Calculated properties

crystal & space group & case & functional & remark & result \\
\hline
dissociation of adsorbed NH3 into adsorbed NH2 and H on F-precovered Mo(321) (10.8 F atoms per nm²) & - & 1.11 nm² surface supercell & rev-vdW-DF2 & not checked against measurements & reaction energy for separately adsorbed reactants and products -0.18 eV \\
amorphous InGaO_x (In/Ga = 1/5) & - & In atom (bonded to 6 O; 2.66 Å from the defect) at interstitial H (charge -1; as a hydroxyl; nearest metals Ga at 2.5 Å, In at 2.7 Å, Ga at 2.7 Å, Ga at 2.9 Å and Ga at 2.9 Å) & r2SCAN meta-GGA & not checked against measurements; a learned potential made the glass; metals trap two of the electrons, and in HSE06 such forms are almost never as stable as charge +1; without the cell's charged background, about 0.2 eV higher per unit of positive charge; with the core hole its sign may differ & initial-state In 1s core-level binding energy shift relative to the In average in the defect-free film -0.09 eV; initial-state In 1s core-level shift (CLS) from the same atom's binding energy in the pristine structure 0.01 eV \\
monoclinic ZrO2 & P21/c & Hf on Zr's site next to Si on Zr's site, charge 0, C1 symmetry, local vibrational mode: the highest of 3, mainly a stretch of O-Si & r2SCAN meta-GGA & its lab check passed, but had no case like this; the structure may be metastable in r2SCAN & ²⁸Si→³⁰Si isotope shift of the harmonic frequency for the defect's Si atom -9.0 cm^-1; harmonic isotopic shift on replacing ¹⁶O with ¹⁸O at a site 1.64 Å from the defect's Si -26.3 cm^-1 \\
amorphous InZnO_x (In/Zn = 1/3) & - & In atom (with a share of the trapped electrons; neighbours O at 2.11, 2.22 and 2.27 Å; nearest metal Zn at 2.72 Å; 1.88 Å from the defect) at an O vacancy holding one H (charge -1; as H on metal; the missing O was bonded to 3 In and 1 Zn; nearest metals Zn at 1.8 Å, In at 1.9 Å, Zn at 2.0 Å, In at 2.8 Å and In at 3.7 Å) & r2SCAN meta-GGA & a learned potential made the glass; it may ionize in a larger cell; metals trap two of the electrons, and in HSE06 such forms are almost never as stable as charge +1; includes a lasting rearrangement of the glass & sphere-projected s population difference for the same atom (defective minus defect-free) 0.20 \\
Ni(111) with 1.2 Cl/nm² on the terrace & - & etch step *NiCl + *Cl → NiCl2(g) (the Ni is an adatom, and takes Cl from the terrace), surface unit cell of 0.83 nm² & r2SCAN+rVV10 & - & zero-point-energy contribution to the activation barrier -0.02 eV \\
monoclinic (P21/c) ZrO2 with Be on 3.12% of the cation sites and compensating vacancies on 1.56% of the O sites & - & clamped to the polar phase's (001) plane at +2% biaxial strain, in its own lowest orientation, one quasi-random Zr31BeO63 cell & DFT-LDA & not checked against measurements & relative energy (polar Pca2_1 film = 0) -78.9 meV per formula unit \\
reaction Rh(C2H4)2(acac)* → Rh(C2H4)2* + acac* on Rh(211) precovered with 7.3 CO per nm² & - & 1.78 nm² cell, acac: acetylacetonate & optB88-vdW//rev-vdW-DF2 & the same calculation in rev-vdW-DF2 missed its lab check on clean surfaces' barriers; the barrier may be far too high, as the path may not begin at the reactant's lowest pose; a lower path may have been missed & barrier height from the adsorbed reactant to the transition state 0.88 eV; E_TS relative to the gas-phase reactant -0.95 eV \\
orthorhombic IrSi (iridium monosilicide) & #62 & Rh-on-Si substitution (Rh_Si) & optB86b-vdW on r2SCAN geometries & not checked against measurements & heat of solution of rhodium (references: bulk Rh and bulk Si) 3.03 eV \\
aqueous conversion of [Ce(C2H4O7P2)(H2O)4]⁻ (roughly pentagonal bipyramidal, doublet, ligand bound by 3 phosphoryl O, protonated at alcohol O) to [Ce(C2H5O7P2)(OH)(H2O)4]⁻ (capped octahedral, doublet, ligand bound by 2 phosphoryl O, protonated at alcohol O and phosphoryl O) & - & balanced by liquid water; ligand, in any protonation state: 1-hydroxyethane-1,1-diphosphonate & r2SCAN-D4/SMD//B3LYP-D4 with no outer waters & not checked against measurements; Ce's f orbital was held fixed, which can move it by several kJ/mol & standard Gibbs energy change (ΔG°, 25 °C) 20.0 kJ mol⁻¹ \\
α-aluminum(III) oxide & #167 & Mg–Zn complex (Mg_Al–Zn_Al), charge -1, spin 1/2, about C1 symmetry, nucleus: O with 2 Al at 1.86 to 1.97 Å, 1 Mg at 1.98 Å and 1 Zn at 2.08 Å, with the most spin & HSE06 hybrid DFT & HSE06, which gave the structure, may spread the hole too far & principal component of A(¹⁷O) with the smallest absolute value 46.9 MHz; principal component of A(¹⁷O) with the second-largest magnitude 47.2 MHz; ¹⁷O A-tensor eigenvalue of largest magnitude -215 MHz; core correction A_1c to the ¹⁷O Fermi-contact hyperfine coupling 73.4 MHz \\
amorphous Ta3N5 network & - & reaction Ta-N + CH3OH → Ta-OCH3 + H-N of one molecule with one Ta-N bond, one typical site with d(Ta–N) = 2.04 Å, CN(attacked Ta) = 6 N, CN(leaving N) = 4 Ta, ∠Ta–N–Ta = 99°, 112° and 127° to this bond & r2SCAN on r2SCAN+rVV10 geometries & the same calculation in r2SCAN+rVV10 missed its lab check on reaction energies; a learned potential made the glass; other bonds change too; the search is unsure in glasses with a metal; the molecule splits at another bond first; the attacked bond doesn't fully break & ΔE_r with respect to the isolated gas molecule and the empty glass host (exothermic if < 0) 1.66 eV \\
beta-Ga2O3 & C2/m & F on O's site next to Ge on Ga's site, charge 0, on the O site with 3 Ga at 1.84 to 1.94 Å and the Ga site with 4 O at 1.84 to 1.87 Å & r2SCAN meta-GGA & such values missed their lab check & initial-state ΔBE(O 1s) vs. defect-free crystal (single atom at r = 2.4 Å from defect center) 0.24 eV; initial-state ΔBE(O 1s) vs. defect-free crystal (single atom at r = 2.5 Å from defect center) -0.07 eV; initial-state ΔBE(O 1s) vs. defect-free crystal (single atom at r = 2.7 Å from defect center) 0.03 eV; initial-state ΔBE(O 1s) vs. defect-free crystal (single atom at r = 2.8 Å from defect center) 0.04 eV; initial-state O 1s ΔBE referenced to the defect-free host (1 atom, distance to defect center 3.0 Å, algebraic minimum over 2 nonequivalent sites at that distance) 0.03 eV; mean O 1s BE shift vs. defect-free bulk in the initial-state approximation (2 atoms 3.0 Å from the defect centre, higher-valued of 2 groups at this distance) 0.21 eV \\
zinc blende boron monophosphide & #216 & Ag-on-B substitution (Ag_B), growth conditions chosen to minimise the dopant's formation energy, chemical potentials of 0 eV (Ag) and -0.89 eV (B) referenced to the elements & r2SCAN with HSE06 band edges & not converged with the cell's size; not checked against measurements & E_f(q = +1, E_F = E_VBM) 4.08 eV; E_f(q = 0, E_F = E_VBM) 4.77 eV; E_f(q = -1, E_F = E_VBM) 5.99 eV; E_f(q = -2, E_F = E_VBM) 8.30 eV; energy of defect formation with the Fermi level at the gap centre 4.77 eV \\
β-Si3N4(0001) with NH2 and NH coverages of 6.0 and 6.0 nm⁻² & - & band of the symmetric C-H stretch of CH3 bonded to C (2 modes per cell) at the reacting site before the step N-Hf(NH2)(NEtMe)2* + NH3 → N-Hf(NH2)2(NEtMe)* + HNEtMe (earlier: Hf(NEtMe)4 binds at N-H and loses NEtMe as HNEtMe, then NH3 replaces the grafted group's NEtMe with NH2, releasing HNEtMe), 1.5 nm² supercell & rev-vdW-DF2 & such values missed their lab check in r2SCAN+rVV10 & harmonic band position averaged over modes with intensities as weights 2926 cm^-1 \\
reactant complex of the gas-phase ligand exchange TaH3Cp2 + Al(CH3)3 → TaH3(CH3)Cp + Al(CH3)2Cp & - & spin-zero state & ωB97X-D3(BJ) & - & interatomic distance R(Ta-C) for the bond cleaved during the reaction 2.38 Å; Mayer bond order (MBO) of the Ta–C bond cleaved during the reaction 2.12; interatomic distance R(Al-C) for the bond cleaved during the reaction 1.98 Å; Mayer bond order (MBO) of the Al–C bond cleaved during the reaction 1.03; distance between the Ta and C atoms that become bonded in the reaction 4.02 Å; tantalum-carbon bond order from Mayer analysis for the bond that the reaction forms 0.00 \\
amorphous oxide with a metal composition of In:Ga:Zn = 2:3:1 & - & O atom (neighbours Ga at 1.83 Å (which has 4 O), Ga at 1.87 Å (5 O), In at 2.06 Å (6 O)), pristine, quenched model 3, 1 eV broadening, energies calibrated against the measured ZnO peak & r2SCAN with half a core hole & such values missed their lab check; a learned potential made the glass & oxygen K-edge XAS onset (0.25 Mb cross-section threshold) 532.71 eV; E_centroid (O K-edge XAS, 528–548 eV) 539.36 eV; E_peak (O K-edge XAS, peak 1 of 4) 534.9 eV; O K-edge NEXAFS peak energy (2nd peak out of 4) 538.5 eV; O K-edge XANES peak position (peak 3 of 4) 541.0 eV; energy of the 4th of 4 peaks in the oxygen K-edge X-ray absorption spectrum 545.4 eV \\